Simulation summary

- monoclinic InGaTe₃ in P2₁/c, No. 14: r²SCAN+rVV10 mean Bader basin volume V_Bader of In 22.6 Å3, mean Bader basin volume V_Bader of Ga 18.0 Å3, mean Bader basin volume V_Bader of Te 42.5 Å3
- FeV2O4 in C2/c: r²SCAN+U mean Bader basin volume V_Bader of Fe 11.4 Å3, mean Bader basin volume V_Bader of V 7.9 Å3, mean Bader basin volume V_Bader of O 12.2 Å3
- tetragonal Tl₂ZrCl₅F in I4mm, No. 107: r²SCAN+rVV10 mean Bader basin volume V_Bader of Tl 30.8 Å3, mean Bader basin volume V_Bader of Zr 11.1 Å3, mean Bader basin volume V_Bader of Cl 28.8 Å3, mean Bader basin volume V_Bader of F 18.1 Å3
- rhombohedral RaThAs₂ in R3̄m, No. 166: r²SCAN+rVV10 mean Bader basin volume V_Bader of Ra 32.7 Å3, mean Bader basin volume V_Bader of Th 24.0 Å3, mean Bader basin volume V_Bader of As 37.5 Å3
- triclinic NiTeO₂ in P1, No. 1: r²SCAN+U mean Bader basin volume V_Bader of Ni 11.8 Å3, mean Bader basin volume V_Bader of Te 26.8 Å3, mean Bader basin volume V_Bader of O 13.9 Å3
- trigonal K₃SrNp₂O₉ in P3m1, No. 156: r²SCAN+U mean Bader basin volume V_Bader of K 19.5 Å3, mean Bader basin volume V_Bader of Sr 16.3 Å3, mean Bader basin volume V_Bader of Np 13.7 Å3, mean Bader basin volume V_Bader of O 16.1 Å3
- monoclinic Pd₆AgAs in C2/m, No. 12: DFT-r2SCAN mean Bader basin volume V_Bader of Pd 15.6 Å3, mean Bader basin volume V_Bader of Ag 15.6 Å3, mean Bader basin volume V_Bader of As 13.7 Å3
- tetragonal LaCo₂As₂ in P4/nmm, No. 129: DFT-r2SCAN mean Bader basin volume V_Bader of La 19.9 Å3, mean Bader basin volume V_Bader of Co 13.0 Å3, mean Bader basin volume V_Bader of As 18.8 Å3
- tetragonal Ni₂AuIn in P4/mmm, No. 123: DFT-r2SCAN mean Bader basin volume V_Bader of Ni 12.1 Å3, mean Bader basin volume V_Bader of Au 18.8 Å3, mean Bader basin volume V_Bader of In 14.5 Å3
- orthorhombic ScZrTi in Cmcm, No. 63: DFT-r2SCAN mean Bader basin volume V_Bader of Sc 16.3 Å3, mean Bader basin volume V_Bader of Zr 26.1 Å3, mean Bader basin volume V_Bader of Ti 23.3 Å3
- Cs2KFeCl6 in Fm-3m: r²SCAN+U+rVV10 mean Bader basin volume V_Bader of Cs 39.2 Å3, mean Bader basin volume V_Bader of K 18.8 Å3, mean Bader basin volume V_Bader of Fe 9.0 Å3, mean Bader basin volume V_Bader of Cl 32.4 Å3
- Ac4AgO7 in C2/m: DFT-r2SCAN mean Bader basin volume V_Bader of Ag 18.0 Å3, mean Bader basin volume V_Bader of Ac 21.7 Å3, mean Bader basin volume V_Bader of O 14.7 Å3
- rhombohedral Rb₆PbBr₈ in R3̄, No. 148: r²SCAN+rVV10 mean Bader basin volume V_Bader of Rb 28.3 Å3, mean Bader basin volume V_Bader of Pb 24.9 Å3, mean Bader basin volume V_Bader of Br 43.1 Å3
- monoclinic Y₂Cu₃Zn₂ in C2/m, No. 12: DFT-r2SCAN mean Bader basin volume V_Bader of Y 16.1 Å3, mean Bader basin volume V_Bader of Cu 17.6 Å3, mean Bader basin volume V_Bader of Zn 19.0 Å3
- Sc3Rh4 in R-3: DFT-r2SCAN mean Bader basin volume V_Bader of Sc 9.9 Å3, mean Bader basin volume V_Bader of Rh 20.6 Å3
- triclinic C₁₇H₁₅ClCuN₂O₂ in P1̄, No. 2: r²SCAN+rVV10 mean Bader basin volume V_Bader of N 12.7 Å3, mean Bader basin volume V_Bader of H 6.5 Å3, mean Bader basin volume V_Bader of Cu 10.7 Å3, mean Bader basin volume V_Bader of C 9.9 Å3, mean Bader basin volume V_Bader of O 15.1 Å3, mean Bader basin volume V_Bader of Cl 33.9 Å3